{"formula": "bare Ru(0001) versus amorphous SiO2 with 4.1 OH per nm²", "case": "initial uptake of (benzene)(1,3-cyclohexadiene)ruthenium after the inhibitor aniline (100 Pa; a full layer wherever it stays), precursor at 10 Pa", "xc": "transition-state theory on rev-vdW-DF2//r2SCAN+rVV10 (no better than guessing on published processes)", "remark": "this method missed its lab check on sticking probabilities; first steps on ideal surfaces, not a film's selectivity; one patch of a glass that a learned potential made; the limits are for a further step that takes 1 s or no time; the slab has a lower form; this approach missed its lab check on selectivity; uptake on Ru(0001) is rough; uptake on SiO2 may be too low", "lower estimate of log10 of the relative uptake rate, Ru(0001) vs. SiO2, at T = 150 °C": -2.6, "lower estimate of log10 of the relative uptake rate, Ru(0001) vs. SiO2, at T = 250 °C": -2.0, "lower estimate of log10 of the relative uptake rate, Ru(0001) vs. SiO2, at T = 350 °C": -1.7, "upper estimate of log10 of the uptake rate on Ru(0001) relative to SiO2 at 150 °C": 0.8, "upper estimate of log10 of the uptake rate on Ru(0001) relative to SiO2 at 250 °C": 3.3, "upper estimate of log10 of the uptake rate on Ru(0001) relative to SiO2 at 350 °C": 5.0}